Formula & Method & Oxygen adsorption energy (θ = 1/4 ML) [eV] & Energy of adsorption of additional oxygen from 1/4 up to 1/2 monolayer coverage [eV] & ΔE$_{ads}$(O, 1/2 → 1 ML) [eV] & ν$_⊥$(O) at 1/4 ML [cm⁻¹] \\
\hline
oxygen adsorbed on a single atomic layer of palladium on iridium (111) subjected to -3% strain & PET-MAD (a learned potential) & -1.90 & -0.958 & 0.529 & 495 \\